Computed values

a-InGaZnO (In:Ga:Zn = 1:3:6), Ga atom (neighbours O at 1.82, 1.84, 1.85 and 1.89 Å; nearest metal Zn at 2.85 Å; 2.38 Å from the defect) at interstitial H (charge +1; as a hydroxyl; nearest metals Ga at 2.4 Å, Zn at 2.4 Å, Ga at 2.6 Å, In at 2.9 Å and Ga at 3.1 Å) / LAK on r2SCAN geometries (remark: such values missed their lab check; a learned potential made the glass) / ⁷¹Ga NMR quadrupolar coupling parameter C_Q: 16.5 MHz / asymmetry parameter of the nuclear quadrupole interaction: 0.61